First-principles data

Formula  Symmetry  Case  Method  Remark  Result
rhombohedral Au<sub>2</sub>Ag<sub>3</sub>  R-3m  -  r2SCAN  -  density of states within about 0.2 eV of the Fermi level 0.255 states/eV per atom
(1 0 0)-oriented tetragonal U<sub>2</sub>Fe<sub>2</sub>Sn surface  P4/mbm  3.6 Å film  PBEsol  doubtful  density of states within about 0.2 eV of the Fermi level 2.224 states/eV per atom; spin polarisation near the Fermi level 62.53 %
hexagonal Ti<sub>6</sub>CuGa<sub>2</sub>  P-62m  -  HSE06  -  density of states within about 0.2 eV of the Fermi level 0.677 states/eV per atom
(11-20)-oriented hexagonal SrAuAs surface  P-6m2  6.7 Å film  r2SCAN  -  density of states within about 0.2 eV of the Fermi level 0.183 states/eV per atom